Calculated properties

Compound  Symmetry  Method  Remark  Result
Al0.375Ga0.625As0.6875P0.3125/gallium phosphide heterojunction grown on In0.1875Al0.8125P(001)  -  HSE06+SOC  -  CBM of GaP relative to Al0.375Ga0.625As0.6875P0.3125 -0.0952 eV; VBM of Al0.375Ga0.625As0.6875P0.3125 relative to GaP 0.105 eV; calculated band gap of Al0.375Ga0.625As0.6875P0.3125 1.90 eV; calculated band gap of GaP 1.91 eV
monolayer palladium disulfide stacked on monolayer MoSeTe  -  r2SCAN+rVV10 with HSE06 band edges  -  CBM of PdS2 relative to MoSeTe -0.536 eV
copper gallium diselenide (101) (I-42d) grown on boron nitride (0001) (P6_3/mmc)  -  r2SCAN+rVV10  -  ideal work of separation 0.238 J/m²; smallest cross-interface atomic separation 3.23 Å; interfacial dipole 0.135 eV
silver(111) (Fm-3m) grown on sodium oxide (111) (Fm-3m)  -  r2SCAN+rVV10  this method failed a lab check: work of separation  ideal work of separation 0.526 J/m²
hafnium oxide (110) (Fm-3m)/bismuth vanadate (010) (C2/c)  -  r2SCAN+rVV10 with HSE06 band edges  -  VBM of HfO2 relative to BiVO4 0.241 eV; CBM of HfO2 relative to BiVO4 2.53 eV
silicon carbide (110) (F-43m) grown on cuprous oxide (110) (Pn-3m)  -  r2SCAN+rVV10  -  smallest cross-interface atomic separation 1.71 Å
silver indium sulfide (110) (I-42d) grown on cadmium tin phosphide (110) (I-42d)  -  r2SCAN+rVV10  -  ideal work of separation 1.38 J/m²; smallest cross-interface atomic separation 2.44 Å; interfacial dipole 0.299 eV
beryllium telluride (110) (F-43m) grown on silicon(110) (Fd-3m), coincidence cell 3  -  r2SCAN+rVV10  -  ideal work of separation 1.31 J/m²; smallest cross-interface atomic separation 2.23 Å; interfacial dipole -0.566 eV
Fm-3m Au(100) on P42/mnm MnO2(100)  -  r2SCAN+rVV10  this method failed a lab check: work of separation  ideal work of separation 1.24 J/m²
copper/gallium antimonide (001) Schottky contact  -  r²SCAN  -  specific interface energy γ_i 0.940 J/m²
rhodium(111) (Fm-3m) grown on AgScSe2(10-12) (P-3m1)  -  r2SCAN+rVV10  -  smallest cross-interface atomic separation 2.43 Å; interfacial dipole 0.704 eV
lead titanate (210) (P4mm) grown on germanium telluride (100) (Fm-3m)  -  r2SCAN+rVV10  -  ideal work of separation 0.853 J/m²; smallest cross-interface atomic separation 1.86 Å; interfacial dipole -0.918 eV
niobium diselenide (0001) (P6_3/mmc) contact on tellurium trioxide (11-20) (R-3c)  -  r2SCAN+rVV10 with HSE06 band edges  this method failed a lab check: a barrier's change between two metals on one substrate  Φ_Bn -0.0728 eV; Φ_Bp 3.22 eV
nickel monosilicide (001) (Pnma) grown on scandium oxide (110) (Ia-3)  -  r2SCAN+rVV10  this method failed a lab check: work of separation  ideal work of separation 2.13 J/m²
monolayer platinum ditelluride stacked on monolayer HfSSe  -  r2SCAN+rVV10 with HSE06 band edges  unreliable, as it has next to no gap  CBM of PtTe2 relative to HfSSe 0.631 eV
Fm-3m Ag(100) on F-43m YNiSb(100)  -  r2SCAN+rVV10  this method failed a lab check: work of separation  ideal work of separation 1.89 J/m²
gallium antimonide/In0.9375Al0.0625As0.875Sb0.125 heterojunction grown on GaSb(001)  -  HSE06+SOC  -  CBM of In0.9375Al0.0625As0.875Sb0.125 relative to GaSb -0.792 eV; VBM of GaSb relative to In0.9375Al0.0625As0.875Sb0.125 0.453 eV; calculated band gap of GaSb 0.589 eV; calculated band gap of In0.9375Al0.0625As0.875Sb0.125 0.250 eV
cubic N8ScZr6  Fm-3m  r²SCAN  -  epitaxial strain on diamond(001) (best symmetry-preserving lattice match) 21.6 %; smallest supercell area lattice-matched to diamond(001) within 2% 82 Å²; misfit strain for the best simple symmetry-preserving match to diamond(001) 21.6 %; misfit strain for the best simple match to diamond(001) 21.6 %
tungsten(111) (Pm-3n) grown on zirconia(111) (Fm-3m)  -  r2SCAN+rVV10  this method failed a lab check: work of separation  ideal work of separation 2.79 J/m²
orthorhombic AuGaSr  Imm2  r²SCAN  -  bulk modulus B_0 53 GPa
AlInP2(100) (P-4m2) [zincblende (110)] grown on silicon(110) (Fd-3m), coincidence cell 3  -  r2SCAN+rVV10  -  ideal work of separation 2.75 J/m²; smallest cross-interface atomic separation 2.27 Å; interfacial dipole -0.284 eV
zinc sulfide (100) (F-43m) grown on calcium oxide (100) (Fm-3m)  -  r2SCAN+rVV10  -  ideal work of separation 0.911 J/m²; smallest cross-interface atomic separation 1.96 Å; interfacial dipole 2.26 eV
monolayer WSSe (S side down) on Sn(100)  -  r2SCAN+rVV10 with HSE06 band edges  this method failed a lab check: a barrier's change between two contacts, against spectra  Φ_Bn 0.435 eV; Φ_Bp 1.49 eV
antimony telluride (0001) (R-3m) grown on indium phosphide (111)B (F-43m)  -  r2SCAN+rVV10  -  ideal work of separation 0.359 J/m²; smallest cross-interface atomic separation 3.53 Å; interfacial dipole -0.882 eV